First-principles data

Mg2NiIr3Si4 in P-4m2 / DFT-r2SCAN / volume: 15 Å³ per atom
EuGeO6Sb in P312 / DFT-r2SCAN / electrons per atom (filled shells, Ge 4p): 0.9 / band centre from the valence band top (filled shells, Ge 4p): -4.26 eV / electrons per atom (filled shells, Sb 5s): 0.7 / band centre from the valence band top (filled shells, Sb 5s): -7.69 eV / electrons per atom (filled shells, Sb 5p): 1.1 / band centre from the valence band top (filled shells, Sb 5p): -4.36 eV
F2N2O4Xe in P-1 / r²SCAN+rVV10 / calculated least direct gap: 2.92 eV / calculated band gap with spin-orbit coupling: 2.78 eV
CHfMn in P-62m / DFT-r2SCAN / bulk modulus: 271 GPa